First-principles data

Formula, Symmetry, System, Method, Lowest ω_opt(Γ) (< 0 if imaginary) [1/cm]
stannite SnHgCu₂S₄, -, -1.6% axial strain in the [100] direction, MACE-MPA-0 (machine-learned potential), 44.63
ZnHg₂CdTeS₃, "Amm2, No. 38", strained +6.75% in shear between [010] and [001], Stillinger-Weber (force field), 59.76